Formula & Space group & Case & Functional & Result \\
\hline
TiNiAs & Pnma & (100) surface, 12.3 Å film & DFT-PBEsol & electronic density of states near the Fermi level (within about 0.2 eV) 0.757 states/eV per atom \\
Ti2C & Pnma & (100) surface, 19.8 Å film & DFT-HSE06 & electronic density of states near the Fermi level (within about 0.2 eV) 0.520 states/eV per atom \\
Sc$_3$Se & I$\bar{4}$ & (100)-oriented surface, 11.0 Å film & DFT-r2SCAN & electronic density of states near the Fermi level (within about 0.2 eV) 1.108 states/eV per atom \\
CrB-type nickel monoboride & - & - & r2SCAN+rVV10 & electronic density of states near the Fermi level (within about 0.2 eV) 0.269 states/eV per atom; mean magnitude of the group velocity on the Fermi surface 5.084 10⁵ m/s \\
NbW$_8$ & I4/mmm & - & BEEF-vdW & electronic density of states near the Fermi level (within about 0.2 eV) 0.419 states/eV per atom \\
Pd5Ag & - & (010) film, about 12 Å thick & DFT (LDA) & electronic density of states near the Fermi level (within about 0.2 eV) 1.495 states/eV per atom \\
WMoGe$_4$ & P4/mmm & - & DFT-PBEsol & electronic density of states near the Fermi level (within about 0.2 eV) 0.268 states/eV per atom \\
RhPt & P4/nmm & - & rev-vdW-DF2 & electronic density of states near the Fermi level (within about 0.2 eV) 1.574 states/eV per atom; mean magnitude of the group velocity on the Fermi surface 3.533 10⁵ m/s \\